First-principles data

Si(OEt)4 adsorbed on bare cubic TaN(100), distorted (non-dissociative adsorption, θ = 0.65 nm⁻²) was studied in r²SCAN+rVV10 (remark: the thin slab distorts; the surface is metastable, as it has a lower form), where its Bader net charge on the adsorbed molecule or its fragments equals -0.04 e and its ΔΦ equals -0.87 eV.

Within r²SCAN+rVV10, the HCOOH/anatase TiO$_{2}$(101) adsorption system with a bare substrate (non-dissociative adsorption, θ = 0.86 nm⁻²) is found to have a Bader net charge on the adsorbed molecule or its fragments of 0.01 e and an adsorbate-induced shift of the vacuum level of -0.44 eV.

cyclo[CH2CH2CH2CH2CH2CH] adsorbed on Si-terminated C49-TiSi2(021) (axes a < c < b) was studied in rev-vdW-DF2, where its net adsorbate charge (Bader partitioning of the electron density) equals -0.65 e, its ΔWF on adsorption, 1.36 nm² per adsorbate equals -0.46 eV and its ω$_{max}$ of the adsorbate (harmonic) equals 2965 cm-1.

2,2,6,6-tetramethyl-3,5-heptanedione (enol) adsorbed on hydroxylated monoclinic ZrO2(-111), with 4.5 bridging OH per nm² (coverage 0.56 per nm², intact) was studied in r²SCAN+rVV10 (remark: at best metastable, as a reacted form is lower in r2SCAN+rVV10), where its Bader net charge on the adsorbed molecule or its fragments equals 0.01 e and its adsorbate-induced shift of the vacuum level equals -0.75 eV.